{"compound": "NaTi2O2N", "space_group": "P-3m1", "method": "DFT (r2SCAN)", "average volume per atom [Å3/atom]": 10}
{"compound": "ordered Mg0.25Cd0.25Zn0.5Se", "space_group": "I-4", "method": "DFT (r2SCAN)", "average volume per atom [Å3/atom]": 25}
{"compound": "NaGe10MoTe8Se4", "space_group": "P3m1", "method": "r2SCAN+rVV10", "average volume per atom [Å3/atom]": 25}
{"compound": "NaTeOF5", "space_group": "P1", "method": "r2SCAN+rVV10", "average volume per atom [Å3/atom]": 14}